formula  symmetry  case  method  remark  result
Pt2OsV  P4/mmm, No. 123  -  PET-OMat-S (machine-learned potential)  -  elastic stiffness constant C44 181.7 GPa; VRH Poisson's ratio 0.267; polycrystalline P-wave velocity 5.114 km/s; shear sound speed (polycrystalline) 2.883 km/s; Debye temperature from elastic constants 391.1 K
AlB2As3  I-4m2, No. 119  P = 2.5 GPa  r²SCAN  -  minimum optical phonon frequency ω_min at the Γ point (imaginary modes negative) 110.0 1/cm; Tr(κ_L)/3 at room temperature 102.2 W/(m·K); lattice thermal conductivity perpendicular to the c axis at room temperature 118.3 W/(m·K); mean phonon thermal conductivity κ_ph at room temperature, excluding phonon-isotope scattering 104.3 W/(m·K)
BaCa3S4  Cmmm  +3% shear strain between [001] and [100]  GGA-PBEsol  -  minimum optical phonon frequency ω_min at the Γ point (imaginary modes negative) 85.53 1/cm; mean electronic dielectric constant ε_∞ 5.226; mean long-wavelength refractive index 2.286
Al4GaInP2As4  Cm, No. 8  -  GGA-PBEsol  -  reciprocal of the direction-averaged inverse hole effective mass 0.223 m_0; VRH shear modulus G 39.74 GPa; isotropic Young's modulus in the Voigt–Reuss–Hill (VRH) scheme 101.0 GPa; VRH Poisson's ratio 0.270; H_V (empirical estimate) 6.001 GPa
Cu4Ti3  I4/mmm, No. 139  under uniaxial strain of -1% in the [001] direction  GGA-PBEsol  -  minimum optical phonon frequency ω_min at the Γ point (imaginary modes negative) 116.3 1/cm
Cd4ZnTe5  R3m  -  r²SCAN  -  V/N 33.9 A^3/atom
SnHf3O8  I-42m, No. 121  +2.4% biaxial strain parallel to (001)  r²SCAN  -  minimum optical phonon frequency ω_min at the Γ point (imaginary modes negative) 39.47 1/cm; mean electronic dielectric constant ε_∞ 4.732; mean long-wavelength refractive index 2.175; refractive index difference n_e − n_o -0.126
ordered TiPtGe0.5Si0.5  R3m, No. 160  -  GGA-PBEsol  -  Debye temperature from elastic constants 348.7 K
AlCoRu  Cmcm, No. 63  +1.6% biaxial strain parallel to (001)  r²SCAN  -  magnetic moment per atom 0.92 μB per atom
Cd3Be3SeTe5  P3m1, No. 156  -  GGA-PBEsol  -  conduction-band effective mass 0.18 m_0
ordered Al0.8Ga0.2Sb0.8As0.2  Imm2, No. 44  -  r²SCAN  -  mass density 4.395 g/cm³; mean distance to the closest neighbouring atom 2.615 angstrom; cell length a 4.296 angstrom; lattice parameter b 4.298 angstrom; c-axis length 30.27 angstrom; mean bond length between the Sb site and its 4 nearest neighbours 2.654 angstrom
Zn2Mg3PbSe6  Cm, No. 8  -  HSE  -  calculated electronic band gap 2.54 eV
Rb4HCl2Br  P2/m  -  PBEsol+D3(BJ)  without LO-TO splitting  maximum zone-center phonon frequency (no LO-TO splitting) 478 1/cm
Ga3AlSb4  Amm2  -  PBEsol+D3(BJ)  doubtful: it includes the strain energy of another functional's geometry  formation enthalpy -0.06 eV atom⁻¹
ordered MgAu2Se0.5S3.5  P1, No. 1  -  PET-OMat-S (machine-learned potential)  -  bulk elastic modulus 57 GPa
half-Heusler BiCaAu  -  -  GGA-PBEsol  -  minimum optical phonon frequency ω_min at the Γ point (imaginary modes negative) 92.61 1/cm